First-principles data

amorphous InGaZnO4 of low density (5.53 g/cm³), Ga atom (with a share of the trapped electrons; neighbours O at 1.87 and 2.03 Å; nearest metal Zn at 2.53 Å; 3.81 Å from the defect) at interstitial H (charge -1; as a hydroxyl; nearest metals Ga at 2.2 Å, Zn at 2.4 Å, In at 2.7 Å, Ga at 2.8 Å and Zn at 2.9 Å) by r²SCAN (remark: not checked against measurements; a learned potential made the glass; metals trap two of the electrons, and in HSE06 such forms are almost never as stable as charge +1; includes a lasting rearrangement of the glass; without the cell's charged background, about 0.2 eV higher per unit of positive charge; with the core hole its sign may differ) → initial-state contribution to the Ga 1s binding energy shift from the average over Ga atoms in the defect-free film 0.71 eV, initial-state gallium 1s core-electron binding energy minus that of the same atom without the defect 0.17 eV